Zn$_{4}$PdPt$_{5}$ in P4/mmm | MS0 | calculated band gap: 0.00 eV
Ga$_{2}$In$_{2}$P$_{3}$As in P3m1 | PET-OMAD-S (machine-learned potential) | volume: 23.4 Å³ per atom
SnHf$_{2}$O in Fdd2, under 8 GPa pressure | PET-OMat-S (machine-learned potential) | volume: 17.2 Å³ per atom
AgCu2Cl4 in P-42m, at 1 GPa | GFN1-xTB (tight binding) | volume: 24.8 Å³ per atom
ZrNbGe$_{2}$O$_{8}$ in P$\bar{4}$2m | revTPSS (remark: doubtful: it includes the strain energy of another functional's geometry) | formation energy: -2.11 eV per atom
Ga$_{2}$CuPSe$_{2}$ in I$\bar{4}$m2 | r²SCAN | calculated band gap: 0.56 eV
LiAs$_{3}$O$_{8}$ in C2/m, (001) biaxial strain, ε = -1.5% | r²SCAN | electron effective mass: 0.54 electron masses
BiRu$_{2}$BaP in I4mm | HSE | calculated band gap: 0.00 eV
Cd$_{2}$AgMgTe$_{4}$ in Ama2, keeping the MgAgZn$_{2}$Te$_{4}$ lattice | HSE | density of states within about 0.4 eV of the Fermi level: 0.360 states/eV per atom
Sr4CuAuAs2 in P4/mmm, P4/mmm order with 33% unlike pairs | GGA-PBEsol | energy relative to the P4/mmm order with 100% unlike pairs: 104.9 meV/atom
Ga$_{5}$InN$_{3}$As$_{3}$ in Pmm2 | GGA-PBEsol | lowest optical phonon at the zone centre (negative if imaginary): 61.31 cm⁻¹
PdPt3Ge8 in Pm-3m | SevenNet-l3i5 (machine-learned potential) | volume: 18.4 Å³ per atom
NTe in Cmcm | SCAN+rVV10 (remark: doubtful: it includes the strain energy of another functional's geometry) | formation energy: 0.82 eV per atom
Ti$_{2}$MoNbO$_{8}$ in C222, (001) biaxial strain, ε = -4.5% | GGA-PBEsol (remark: doubtful: the average over energy may be far from the value at the Fermi level itself, and can even change the other way) | density of states within about 0.4 eV of the Fermi level: 0.436 states/eV per atom
Co3GaC in Pm-3m | BLYP (remark: doubtful: the average over energy may be far from the value at the Fermi level itself, and can even change the other way) | density of states within about 0.2 eV of the Fermi level: 0.662 states/eV per atom
C$_{11}$H$_{12}$FIN$_{4}$O$_{3}$ in P1, under 2 GPa pressure | DFT-LDA | hole mass (harmonic mean over directions): 1.904 m_e
Fe$_{9}$PdMn$_{2}$ in P4/mmm | r²SCAN | calculated band gap: 0.00 eV
AgBC$_{4}$N$_{4}$ in P$\bar{4}$3m, (001) biaxial strain, ε = +0.8% | r²SCAN | median energy of the optical transitions: 8.193 eV | energy relative to the unstrained cell: 0.068 meV/atom | mean in-plane stress, positive in tension: 0.061 GPa
Sr2PdCd in P4/mmm | GGA-PBEsol (remark: doubtful) | mean Fermi velocity: 5.280 10⁵ m/s
Pt$_{2}$Se$_{3}$ in R$\bar{3}$m, (0001) biaxial strain, ε = -2% | rev-vdW-DF2 | density of states within about 0.2 eV of the Fermi level: 0.283 states/eV per atom | energy relative to the unstrained cell: 9.115 meV/atom | mean in-plane stress, positive in tension: -3.595 GPa
pyrochlore V$_{2}$Y$_{2}$O$_{7}$ | HSE | magnetic moment: 0.18 μB per atom
HgBr in I4/mmm, keeping the HgCl lattice | r2SCAN+D3(BJ) | electron effective mass: 0.28 electron masses
WRhBaO$_{6}$ in P312 | GGA-PBEsol | calculated band gap: 0.00 eV
FeCoAs in P4/nmm | r2SCAN+SOC | density of states within about 0.2 eV of the Fermi level: 0.740 states/eV per atom | largest spin moment on one atom: 2.662 μB | largest orbital moment on one atom, in size: 0.055 μB
Sr2Pd2Ag in C2/c | GGA-PBEsol | lowest optical phonon at the zone centre (negative if imaginary): 61.06 cm⁻¹
HfZr2TiN4 in Pmmm | mBEEF | density of states within about 0.4 eV of the Fermi level: 0.352 states/eV per atom
MoCuF$_{6}$ in R$\bar{3}$ | r²SCAN | magnetic moment: 0.12 μB per atom
WTa$_{2}$HfO$_{10}$ in P4, under 10 GPa pressure | AM05 | calculated band gap: 1.79 eV
MoBaSe$_{3}$ in P6$_{3}$/mmc, under 1 GPa pressure | MS1 | density of states within about 0.2 eV of the Fermi level: 0.390 states/eV per atom | spin polarisation near the Fermi level: 65.21 % | largest spin moment on one atom: 1.348 μB
AlTaNi2 in P4/mmm | GGA-PBEsol | bulk modulus: 201 GPa
Ge$_{2}$Sb$_{4}$SeTe$_{7}$ in Pm, under +3.38% shear between [010] and [001] | r2SCAN+rVV10 | mean distance to the nearest neighbour: 2.942 Å | shortest distance from Ge to its first shell of neighbours: 2.809 Å | longest distance from Ge to its first shell of neighbours: 2.818 Å
Cu$_{9}$Mn$_{2}$Sb in P4/mmm, under 1.5 GPa pressure | GGA-PBEsol | density of states within about 0.4 eV of the Fermi level: 0.534 states/eV per atom | spin polarisation near the Fermi level: -45.13 % | largest spin moment on one atom: 3.630 μB